First-principles data

| crystal | space group | case | method | result |
|---|---|---|---|---|
| Nb2WMo4 | Fmm2 | at 2 GPa | r²SCAN | maximum first-shell bond length around tungsten 3.227 Å; volumetric change -0.783 % |
| orthorhombic niobium tungsten carbide NbWC$_{2}$ | Pmm2 | - | r²SCAN | maximum first-shell bond length around tungsten 2.233 Å |
| orthorhombic molybdenum tungsten sulfide MoW$_{3}$S$_{8}$ | Imm2 | - | r²SCAN+D3(BJ) | maximum first-shell bond length around tungsten 2.405 Å |
| monoclinic S3 Se3 V1 W2 | Cm | (100) plane strained biaxially by +1.5% | r²SCAN+D3(BJ) | maximum first-shell bond length around tungsten 2.533 Å; perpendicular strain ε$_{⊥}$ along the (100) normal -0.786 % |
| monoclinic Mo-W compound MoW$_{6}$ | C2/m | at a pressure of 12 GPa | r²SCAN | maximum first-shell bond length around tungsten 2.719 Å; volumetric change -3.489 % |
| TaNbW2 | Pmmm | -1.5% biaxial strain in the (001) plane | r²SCAN | maximum first-shell bond length around tungsten 2.821 Å; perpendicular strain ε$_{⊥}$ along the (001) normal 1.753 % |
| Nb2MoWPt2Al10 | Fmm2 | at 2.5 GPa | r²SCAN | maximum first-shell bond length around tungsten 2.916 Å; volumetric change -1.495 % |
| MoWGe4 | Cmmm | - | r²SCAN | maximum first-shell bond length around tungsten 2.768 Å |